{"compound": "Aurivillius-phase Bi2W2O9", "space_group": "Pbcn", "method": "HSE06", "theoretical least direct gap [eV]": 3.80, "density [g/cm³]": 8.62, "energy above competing phases [meV/atom]": -1}
{"compound": "ZnGaIO6", "space_group": "P4_2nm", "method": "HSE06", "theoretical least direct gap [eV]": 2.58, "theoretical band gap with spin-orbit coupling [eV]": 2.59}
{"compound": "Be3AlN3", "space_group": "P6_3/mmc", "method": "HSE06", "theoretical least direct gap [eV]": 6.87}
{"compound": "CsKMg2F6", "space_group": "Cmcm", "method": "HSE06", "theoretical least direct gap [eV]": 8.77}